At the CCSD(T)//ωB97X-D3(BJ) level, the gas-phase dissociative ionization e⁻ + NEt3 → NEt2⁺ (rearranged) + C2H5 + 2 e⁻ (parent molecule: triethylamine) shows a minimum energy thermochemically required for the reaction at 0 K of 8.30 eV. According to ωB97M-V//ωB97X-D3(BJ), dissociative electron attachment to gas-phase PH2(CF3) producing PH2⁻ and CF3 (remark: not checked against measurements) has a minimum energy thermochemically required for the reaction at 0 K of 1.93 eV. At the B2GP-PLYP-D3(BJ)//ωB97X-D3(BJ) level, the gas-phase dissociative ionization e⁻ + TaCl4(OPh) → TaCl4⁺ + OPh + 2 e⁻ (remark: not checked against measurements; spin-contaminated) shows a minimum energy thermochemically required for the reaction at 0 K of 10.71 eV. At the ωB97M-V//ωB97X-D3(BJ) level, the gas-phase dissociative electron attachment e⁻ + Rh(allyl)3 → Rh(allyl)2⁻ + allyl (remark: not checked against measurements) shows a minimum energy thermochemically required for the reaction at 0 K of 0.57 eV. According to PBE0-D3(BJ)//ωB97X-D3(BJ), the gas-phase ion-pair formation e⁻ + CBr3I → CBr2I⁺ + Br⁻ + e⁻ (remark: not checked against measurements) has a minimum energy thermochemically required for the reaction at 0 K of 6.57 eV. According to B2GP-PLYP-D3(BJ)//ωB97X-D3(BJ), the gas-phase ion-pair formation e⁻ + FeOF2 → FeOF⁺ + F⁻ + e⁻ (remark: not checked against measurements; spin-contaminated; an electronic state is unsure; a ground state's spin is unsure) has a minimum energy thermochemically required for the reaction at 0 K of 10.38 eV. At the PBE0-D3(BJ)//ωB97X-D3(BJ) level, the gas-phase dissociative electron attachment e⁻ + ZrCp(NH2)2 → Zr(NH2)2 + Cp⁻ (remark: not checked against measurements; a ground state's spin is unsure) shows a minimum energy thermochemically required for the reaction at 0 K of 2.80 eV. According to r2SCAN-D4//ωB97X-D3(BJ), the gas-phase dissociative ionization e⁻ + BiMe3 → BiMe2 + CH3⁺ + 2 e⁻ (remark: not checked against measurements) has a minimum energy thermochemically required for the reaction at 0 K of 12.13 eV. According to B2GP-PLYP-D3(BJ)//ωB97X-D3(BJ), the gas-phase dissociative electron attachment e⁻ + AlH2(OSiMe3) → AlH2 + OSiMe3⁻ (remark: not checked against measurements) has a minimum energy thermochemically required for the reaction at 0 K of 2.90 eV. According to ωB97M-V//ωB97X-D3(BJ), the gas-phase electron-impact dissociative ionization FSO3H + e⁻ → O⁺ + HOSFO + 2e⁻ (parent molecule: fluorosulfonic acid) (remark: not checked against measurements) has a minimum energy thermochemically required for the reaction at 0 K of 18.04 eV. At the B2GP-PLYP-D3(BJ)//ωB97X-D3(BJ) level, dissociative electron capture by gaseous ZrF4(PH3) to give ZrF3(PH3)⁻ and atomic fluorine (remark: not checked against measurements; a ground state's spin is unsure) shows a minimum energy thermochemically required for the reaction at 0 K of 6.10 eV. According to ωB97M-V//ωB97X-D3(BJ), the gas-phase dissociative electron attachment e⁻ + AlMe2(OSiH3) → AlMe(OSiH3)⁻ + CH3 (remark: not checked against measurements) has a minimum energy thermochemically required for the reaction at 0 K of 2.30 eV.